First-principles data

| Crystal | Space group | Case | Method | Remark | me* [m₀] |
|---|---|---|---|---|---|
| CuTaS3 | Pnma | -2.25% uniaxial strain along [001], other dimensions held | optB88-vdW | - | 0.84 |
| monoclinic KSbS2 | C2/c, No. 15 | +3.38% shear strain between [001] and [010] | r2SCAN | - | 0.50 |
| Sb2SSe2 | P3m1 | at 3 GPa | PBE+D3(BJ) | doubtful: the gap is so narrow that the bands may be inverted | 0.22 |
| monoclinic ordered Ga0.5Al1.5O3 | Cm, No. 8 | +2% uniaxial strain along [100] | PBE | - | 0.35 |
| orthorhombic Al6NP5 | C222, No. 21 | - | mBJ | - | 0.34 |
| Y3Ga2Al3N8 | Pm | on the lattice of In3Ga2Al3N8 | LDA | - | 0.32 |
| orthorhombic AlB3N4 | Imm2, No. 44 | at 1.5 GPa | GLLB-SC | - | 0.77 |
| orthorhombic BaPbTi2O6 | Pmm2, No. 25 | - | PBE+U | doubtful | 0.76 |